Calculated properties

| formula | symmetry | system | method | remark | number of unpaired electrons in the 0 charge state |
|---|---|---|---|---|---|
| Li₃SmSb₂ | No. 164 | Fe atom occupying a Li lattice site, Wyckoff position 2d (1/3, 2/3, 0.15) | r2SCAN with HSE06 band edges | further charges may be stable | 3 |